First-principles data

| Crystal | Symmetry | Case | Theory | Average surface stress (fxx + fyy)/2 (positive in tension) [N/m] |
|---|---|---|---|---|
| triclinic K2Mo2O7(100) surface | P-1 | O-terminated, with O and O beneath | r²SCAN | 0.1 |